ωB97X-D3(BJ) gives the gas-phase abstraction Ir(MeCp)(chd) + Cl → Ir(cyclo[CH2CHCHCHCHCH])(MeCp) + HCl (chd: 1,3-cyclohexadiene) a ΔS_rxn at 298 K and 1 bar of 31.0 J/(mol K) and a ΣZPE(products) − ΣZPE(reactants) of -20.2 kJ mol⁻¹.
r2SCAN+rVV10//rev-vdW-DF2 predicts that the reaction HI* → H* + I* on Rh(111) precovered with 1.9 (Cp) per nm² (simulation cell of 1.57 nm² in the surface plane) (remark: the same calculation in rev-vdW-DF2 missed its lab check on clean surfaces' barriers; any barrier to entering the layer is left out; the saddle is mainly another motion than the bond's breaking; the slab's lower magnetic state isn't used) has a transition-state energy relative to the gas-phase reactant of -0.71 eV.
HISS predicts that Al on Si's site in ZrSiO4 in I41/amd (net spin 1 μB at charge 0 and 0 μB at charge -1) (remark: the same atoms are lower as another defect; such values missed their lab check) has a photon energy of vertical emission on electron capture at charge 0, if radiative of 4.63 eV and a vertical absorption energy for exciting a valence band electron to the defect at charge 0 of 2.79 eV.
r2SCAN gives an In atom (bonded to 4 O; to 5 O without the defect; 3.68 Å from the defect) at interstitial H (charge +1; as a hydroxyl; nearest metals Ga at 2.4 Å, Zn at 2.6 Å, In at 2.7 Å, Ga at 3.2 Å and Zn at 3.3 Å) in a-InGaZnO₄ (low density, 4.75 g/cc) (remark: not checked against measurements; a learned potential made the glass; includes a lasting rearrangement of the glass; without the cell's charged background, about 0.2 eV higher per unit of positive charge; with the core hole its sign may differ) an initial-state In 1s core-level binding energy shift relative to the In average in the defect-free film of 0.75 eV and an initial-state chemical shift of the In 1s XPS binding energy from the same atom's defect-free value of 1.14 eV.